Compound, Space group, System, Functional, Remark, Result
gas-phase dissociative ionization e⁻ + NiMe2(tmeda) → NiMe(tmeda)⁺ + CH3 + 2 e⁻, -, tmeda: tetramethylethylenediamine, ωB97M-V//ωB97X-D3(BJ), not checked against measurements, thermodynamic energy threshold E_thr at 0 K 7.26 eV
HZO, #7, "V_{O}–W_{Hf} center, polar orthorhombic phase, alternating Hf/Zr (001) layers, charge state +1, S = 1/2, O site coordinated by 2 Hf and 2 Zr (average distance 2.19 Å), approximately C1 symmetry", DD-PBE0 on HSE06 geometries, -, net spin magnetization summed over all Hf sites 0.01 electrons; net spin magnetization summed over all O sites 0.19 electrons; net spin magnetization summed over all W sites 0.82 electrons; net spin magnetization summed over all Zr sites -0.01 electrons
MgSe2Zn, #115, "I_{Se} defect, ordered alloy", r2SCAN+rVV10 with HSE06 band edges, this method missed its lab check, maximum stable charge state 1 e; lowest stable net charge 0.00 e
tantalum diboride, #191, Mo_{i} migration, PBEsol on r2SCAN geometries, not checked against measurements, "migration barrier within the (001) plane 2.80 eV; upper limit on the migration energy for diffusion in all three dimensions 2.90 eV; highest saddle-point energy along the Mo diffusion path relative to bulk Mo 12.41 eV; ΔE (true interstitial − most stable form, on a host atom's site) 1.97 eV; migration barrier for purely interstitial diffusion, without occupying a host lattice site 0.82 eV"
reaction Ru(C6H6)(chd)* → Ru(cyclo[CCHCHCHCHCH])(chd)* + H* on Al-terminated RuAl(100) precovered with 6.2 CH3 per nm², -, "1.61 nm² cell, chd: 1,3-cyclohexadiene", rev-vdW-DF2, "the barrier may be too high, as the path starts above the reactants' lowest state", "C–H distance in the transition state, breaking bond 1.55 Å; imaginary frequency of the transition state (magnitude, rigid slab) 1194 cm⁻¹; q_ads(TS), net Bader charge -1.36 e; zero-point energy correction to the forward activation energy -0.22 eV"
WZ Al0.75Y0.25N(0001) between B-terminated ZrB2(0001) plates with no voltage across them, -, "single-domain ordered alloy film of 8 cation planes, less abundant cation in zigzag chains, atomically sharp contacts to AlB2-type ZrB2 strained to the film", r2SCAN+rVV10, not checked against measurements; the electrode is strained by up to 5.6%, mid-film out-of-plane polarization as a fraction of the bulk value 104 %
gaseous MnC8H28N2Si4 in the saturated vapor over solid Mn2(C4H14NSi2)4 (C4H14NSi2 has SMILES C[SiH](C)[N-][SiH](C)C), -, "molecular crystal in the P-1 structure, primitive cell of 1 formula unit", rev-vdW-DF2, "this method missed its lab check on differences between like compounds; melting and decomposition are ignored; this method overstates metal-organics' vapor pressures, on average over tenfold; the crystal's bond lengths may be wrong, to judge by measurements; a very soft mode may overstate the entropy and pressure; this functional's sublimation energies depend on the pseudopotentials", mole fraction at T(P_vap = 1 Torr) 0.19
the reaction Al(CH3)3I* → Al(CH3)3* + I* on Al-terminated Al3Ta(110) precovered with 8.6 C per nm², -, 1.4 nm² cell, rev-vdW-DF2, the layer has a lower arrangement that the search missed; the surface itself rearranges; counts from the reactant's rearranged layer; may include a further rebuilding of the surface; the saddle is mainly another motion than the bond's breaking, "Al–I distance in the transition state, breaking bond 3.10 Å; imaginary frequency of the transition state (magnitude, rigid slab) 54 cm⁻¹; zero-point energy correction to the forward activation energy -0.02 eV"
non-crystalline Ga-Zn oxide of metal composition Ga:Zn = 2:1, -, "Ga atom (bonded to 5 O at 1.84 to 2.07 Å), defect-free quenched configuration #8", r2SCAN with semicore states, such values missed their lab check; a learned potential made the glass, C_Q(⁷¹Ga) -8.7 MHz
aqueous cleavage of the Si-Si bond of SiH(OSiH3)2-SiH3 (a cluster model of silicon's native oxide) by acid hydrolysis with H3O⁺, -, "3 extra explicit H2O, [etchant] = 1 M, direct route, no adduct", r2SCAN-D4/SMD//B3LYP-D4, "this method missed its lab check; probably too high, as the hydronium must stay beside the bond", largest free energy barrier at 25 °C measured from the reactants or any preceding minimum 149.2 kJ mol⁻¹; log10 of the Eyring rate constant per bond (s⁻¹) at 25 °C and 1 M etchant -13.3
silicon, -, "V_{Si}–Sb_{Si} center, ground-state structure at each charge state q", HSE, the spin is unsure; a charge isn't stable at this strain, "formation energy relative to the unstrained crystal at -2% biaxial strain in the (001) plane, most stable orientation, defect charge -1, Fermi energy at the valence band edge -350 meV; formation energy relative to the unstrained crystal at +2% biaxial strain in the (001) plane, most stable orientation, defect charge -1, Fermi energy at the valence band edge -43 meV"
amorphous In-Ga-Zn oxide (In:Ga:Zn = 10:1:1), -, "O atom (bonded to 4 In; 2.97 Å from the defect) at an O vacancy (charge 0; the missing O was bonded to 3 In; nearest metals In at 2.1 Å, In at 2.2 Å, In at 2.8 Å, In at 3.6 Å and In at 3.6 Å)", r²SCAN, such values missed their lab check; a learned potential made the glass; it may ionize in a larger cell; includes a lasting rearrangement of the glass, NQCC C_Q for ¹⁷O -2.21 MHz; EFG asymmetry parameter η 0.79
gas-phase dissociative electron attachment e⁻ + LaPhCl2 → LaCl2⁻ + Ph, -, -, PBE0-D3(BJ)//ωB97X-D3(BJ), not checked against measurements, thermodynamic energy threshold E_thr at 0 K 2.14 eV
rhombohedral LaAlO3, R-3c, "interstitial Ru, with the pure elements as reservoirs", r2SCAN with HSE06 band edges, a lower state may be missing; not checked against measurements, defect formation energy with EF halfway between the VBM and CBM 7.10 eV; most stable charge state with the Fermi level at midgap 1 e
near-interfacial oxygen vacancy in the HfO2/GaN(0001) system, -, "depth 4.8 Å in a-HfO2 from interface 1 with the Ga face (0001) of GaN, site with 4 Hf neighbours", r²SCAN, one site in one model; shallow levels aren't counted; includes a wider rearrangement of the stack; a lower structure may be missing, charge state stable throughout the band gap of GaN 2 e
Pb occupying Al lattice sites at the Σ7 (321)[-111] symmetric tilt grain boundary in fcc Al, -, "Pb boundary coverage Γ = 1/(0.30 nm²), extension normal to the boundary at 0 K with the in-plane lattice clamped, bicrystal with 52 sites, least width 4.9 Å and 14 Å between adjacent boundaries, its length with clean boundaries defining zero strain", r²SCAN, -, "most-stretched Al–Al bond length at 0% strain 3.09 Å; maximum void radius under 0% tensile strain, atomic radii not subtracted 2.2 Å"
zinc-blende SiGe, F-43m, "Fe on Si's site, an ordered alloy, charge 0, spin 2, about C3v symmetry", r2SCAN on HSE06 geometries, a mean over unlike nuclei or directions, net spin magnetization summed over all Fe sites 3.53 electrons; net spin magnetization summed over all Ge sites 0.24 electrons; net spin magnetization summed over all Si sites 0.22 electrons
"m-HfO2(001), bare and reconstructed, then with O replaced by 2 F at 2.8 per nm²", -, "recoil ejection of HfF3 from the surface, outward-normal kick to the whole HfF3 group incl. shared ligands, 4 Hf-O and 3 F-Hf bonds to the surface, Hf 1.60 Å below the highest atom, 1.06 nm² cell, 0 K, one trajectory, 30.52 eV recoil", r2SCAN molecular dynamics, -, vertical displacement of HfF3 at 10.26 fs 0.50 Å; vertical displacement of HfF3 at 21.46 fs 1.02 Å; vertical displacement of HfF3 at 33.05 fs 1.51 Å; vertical displacement of HfF3 at 47.65 fs 2.07 Å; vertical displacement of HfF3 at 61.62 fs 2.58 Å; vertical displacement of HfF3 at 76.5 fs 3.07 Å
4H-silicon carbide, -, "H_{i}–Si_{C} center, C(h) site, total magnetization 1 μ_B (q = 0) and 0 μ_B (q = -1), metastable structure at q = -1", DD-r2SCAN, one charge is never the lowest (negative U), mass-weighted displacement ΔQ between charge states 0 and -1 1.22 amu^½ Å; maximum atomic displacement between charge states 0 and -1 0.48 Å
"aqueous conversion of [La(C2H5O7P2)(H2O)5] (distorted dodecahedral, singlet, ligand bound by 3 phosphoryl O, protonated at alcohol O and phosphoryl O) to [La(C2H5O7P2)(H2O)6] (dodecahedral, singlet, ligand bound by 2 phosphoryl O, protonated at alcohol O and phosphoryl O)", -, "balanced by liquid water; ligand, in any protonation state: 1-hydroxyethane-1,1-diphosphonate", r2SCAN-D4/SMD//B3LYP-D4 with no outer waters, not checked against measurements, standard Gibbs energy change at 25 °C 7.5 kJ mol⁻¹
[Mn(C4H5O6)(H2O)4]+ in water, -, "octahedral, sextet, ligand bound by 1 alcohol OH and 1 carboxyl O, protonated at alcohol O, carboxyl O and coordinated alcohol O; ligand, in any protonation state: L-tartrate", ωB97M-V/SMD//B3LYP-D4 with 12 explicit outer waters, -, total IAO charge of the explicit outer hydration shell 0.53 e
a single S adatom on Rh(111), -, -, transition-state theory on RPBE with PBEsol's prefactor, the same calculation in r2SCAN+rVV10 missed its lab check on barriers, site-to-site jump frequency per path along the easiest direction at 25 °C 65000 s⁻¹; site-to-site jump frequency per path along the easiest direction at 100 °C 2.6e+06 s⁻¹; site-to-site jump frequency per path along the easiest direction at 250 °C 1.7e+08 s⁻¹; site-to-site jump frequency per path along the easiest direction at 400 °C 1.8e+09 s⁻¹
aluminum arsenide, #216, "substitutional In on the Al site at the Al-core 30° Shockley partial, Burgers vector 1/6⟨112⟩, line along ⟨110⟩, glide plane (111), core structure: glide set, with its core atoms paired along the line, one defect per 16.1 Å of line", r²SCAN, -, "nearest-neighbour distance of In in the bulk, charge state 0 2.60 Å; Löwdin partial charge of In in the bulk for the 0 charge state 0.29 e; relaxation volume in the bulk, charge state 0 9.7 Å^3"
2H-molybdenum ditelluride, -, Pt_{i} defect, DD-RSH-CAM, a lower state may be missing; a further charge may be stable; this method missed its lab check, only stable charge state q 0.00 e
rutile titania, #136, "Hg_{Ti} defect, net magnetization 0 μB (q = 0), 1 μB (q = -1), metastable geometry for q = -1", HSE, "one charge is never the lowest (negative U); depends on the cell's size; the host also self-traps holes; from an extrapolated curve; such barriers missed their lab check, and real ones can be far lower", "classical hole capture barrier at charge -1 from the configuration coordinate diagram 1.44 eV; non-radiative hole-capture barrier by Marcus theory, starting from charge state -1 2.04 eV"
non-crystalline Ga-Zn oxide of metal composition Ga:Zn = 1:1, -, "O atom (of a hydroxyl; neighbours Ga at 1.88 Å (which has 4 O), Zn at 2.00 Å (5 O); H at 0.966 Å; 0.97 Å from the defect) at interstitial H (charge +1; as a hydroxyl; nearest metals Ga at 2.4 Å, Zn at 2.4 Å, Ga at 3.0 Å, Zn at 3.1 Å and Zn at 3.5 Å)", r2SCAN ΔSCF, "a learned potential made the glass; without the cell's charged background, about 0.2 eV higher per unit of positive charge", O 1s core-level shift (CLS) from the mean O binding energy in the pristine film 1.96 eV
near-interface N_O in an a-Al2O3/a-InGaZnO4 stack, -, "d = 1.8 Å from interface 2 into a-InGaZnO4, first shell 2 In / 2 Zn", HSE, one site in one model; the glass itself may hold the carrier; includes a wider rearrangement of the stack; not converged with the cell's size; an unsure charge correction; this method missed its lab check; includes rebonding, mass-weighted displacement ΔQ between charge states +4 and -1 35.1 amu^½ Å
"Zr-N scission by HCl at an oxidized Zr nitride surface (aqueous, cluster model ZrF3-NH2)", -, "3 more waters included explicitly, 1 mol dm⁻³ etchant with its components already associated, metal first takes up the new ligand", ωB97M-V/SMD//B3LYP-D4, "this method missed its lab check; the metal has fewer neighbors than in many solids, so may react far more easily than its film; the metal may hold too few waters; ωB97M-V's barriers on metals are below measured ones", contribution of the gas-phase electronic energy to Δ‡G at T = 25 °C 79.7 kJ mol⁻¹; continuum solvation contribution to the Gibbs energy of activation at 25 °C -24.0 kJ mol⁻¹; ZPE contribution to ΔG‡ at 25 °C -7.1 kJ mol⁻¹; thermal enthalpy term ΔH‡_therm of the Gibbs energy of activation at 25 °C 2.0 kJ mol⁻¹; -TΔS term in the Gibbs free energy barrier at 25 °C -4.9 kJ mol⁻¹
IrAl, Pm-3m, Cr on Al's site, optB86b-vdW on r2SCAN geometries, not checked against measurements, solution energy of Cr relative to bulk Cr and bulk Al 1.80 eV
gas-phase reaction AlMe2(NiPr2) → AlHMe2 + iPrN=CMe2, -, -, transition-state theory on CCSD(T)//PBE0-D3(BJ), not checked against measurements; the saddle lies below the separated products, log10(k∞/s⁻¹) at 200 °C -1.8; log10(k∞/s⁻¹) at 300 °C 0.9; log10(k∞/s⁻¹) at 400 °C 2.8
c-indium(III) oxide, -, "Mg_{In}–Al_{In} center, charge 0, spin 1/2, on the In site with 6 O at a mean 2.18 Å and the In site with 6 O at a mean 2.19 Å, about C1 symmetry, nucleus: In with 6 O at 2.10 to 2.26 Å, 3.93 Å from the atom with the most spin", PBEsol on HSE06 geometries, "a lower, rearranged state exists", CQ(¹¹⁵In) 131 MHz; integrated spin magnetization in the atom's Voronoi volume -0.001 electrons
α-cristobalite SiO2(101) with 4.9 single silanols per nm², -, "etch step (*O)3SiF + HF(g) + H2O(g) → (*O)2SiF2 + *OH + H2O(g) (HF breaking the Si-O back bond, with H2O as the proton's relay; biaxially strained by +4%), 1.76 nm² cell", rev-vdW-DF2//r2SCAN+rVV10, not checked against measurements, "coadsorption energy of the two molecules before reaction (negative = bound) -1.34 eV; overall reaction energy, separated reactants to separated products -0.20 eV; reaction energy ΔE = E(separated products) − E(separated reactants), best site found -0.40 eV; energy change from the separated reactants to the products as adsorbed, desorption not included -0.81 eV; desorption energy (E_des) of the gas-phase product 0.61 eV"